Q: What does DFT (PBEsol) give for Ir₄RuMn (space group P2/m)?
A: The volume per atom is 13.5 A^3/atom.

Task: estimate the DFT-LDA result for Si incorporated on the Cu sublattice in tetra-auricupride (CuAu) (1 in 16).
Answer: N(E) within ~0.4 eV of E_F 0.300 states/eV per atom